Calculated properties

Cu5AgPt4 [Pmmm] by DFT-PBEsol → DOS within ~0.4 eV of E_F 0.829 states/eV per atom, G_VRH 65.92 GPa, Young's modulus (Voigt–Reuss–Hill average) 178.2 GPa, polycrystalline Poisson's ratio ν (Hill average) 0.352, longitudinal sound velocity v_l (polycrystalline) 4.394 km s⁻¹, polycrystalline shear wave velocity 2.101 km s⁻¹
δ-Ni2Al3, uniaxial strain ∥ [11-20]: -3% by DFT-r2SCAN → unit-cell parameter a 4.008 Å, c-axis lattice parameter 4.885 Å, ρ 4.949 g/cm³, average nearest-neighbor distance 2.403 Å, shortest Ni–neighbor distance in the first coordination shell 2.382 Å, largest Ni–ligand distance in the first coordination shell 2.755 Å; vs measured: unstrained Ni2Al3 (P-3m1): density 4.787 g/cm³ (X-ray); unstrained Ni2Al3 (hexagonal, P-3m1): a = 4.036, c = 4.901 Å